Simulation summary

MnSeO4 in Cmcm; r2SCAN+U; magnetic moment: 0.00 μB/atom
NbSeCl3 in P2/c; r2SCAN+rVV10; rigidity modulus: 7.9 GPa; Young modulus: 20.6 GPa; Poisson's ratio (μ): 0.31; density: 3.73 g/cm³; bulk modulus −V(∂P/∂V): 16.3 GPa; universal anisotropy: 8.3
La4Y3ScS8 in R-3m; r2SCAN; N(EF): 0.48 per eV per atom
Pd7ZnP2Te2 in I4/mmm; r2SCAN; N_4d(EF) of Pd in states/(eV·Pd atom): 0.22; N_3d(EF) of Zn in states/(eV·Zn atom): 0.011; N_3p(EF) of P in states/(eV·P atom): 0.48; N_5s(EF) of Te in states/(eV·Te atom): 0.029; N_5p(EF) of Te in states/(eV·Te atom): 0.58
LiTa3O8 in Pmma; r2SCAN shifted to the HSE06 gap; refractive index na at 589 nm: 2.10; b-axis refractive index at 589 nm: 2.30; index of refraction along c at a wavelength of 589 nm: 2.12
Ta3W in Cmcm; r2SCAN; interband contribution to ε2 at 3 eV: 17; interband contribution to ε2 at 5 eV: 16
CsCoRe2O8 in C2/m; r2SCAN+U; average electron effective mass: 3.70 mₑ
kukharenkoite Ba2Ce(CO3)3F; r2SCAN+U; distance between the nearest carbon and oxygen atoms: 1.27 Å; distance between the nearest cerium and fluorine atoms: 2.42 Å; distance between the nearest barium and oxygen atoms: 2.67 Å; distance between the nearest barium and fluorine atoms: 2.71 Å
Ca2Sc3Ge4 in Pnma; r2SCAN; N(EF): 0.47 per eV per atom
FrNp2O6 in P-1; r2SCAN shifted to the HSE06 gap; index of refraction at 60° to the a-axis for a wavelength of 589 nm: 1.98; refractive index at 589 nm at 36° to the c axis: 2.03; 589 nm refractive index along an indicatrix axis inclined at 47° to b: 2.06
Y2Ni4ZnGe3 in P-4m2; r2SCAN (remark: metallic, and in good metals electrons carry most of the heat); K/G: 2.66; longitudinal sound velocity: 5.20 km s⁻¹; transverse acoustic velocity: 2.60 km s⁻¹; average sound velocity: 2.92 km s⁻¹; Debye temperature: 347 K; minimal lattice thermal conductivity (k_min): 0.92 W/(m K)
Y2FeGa3 in P6_3/mmc; r2SCAN; magnitude of CQ(Ga): 32.9 MHz; position of the highest-frequency peak in the gallium NQR spectrum: 17.2 MHz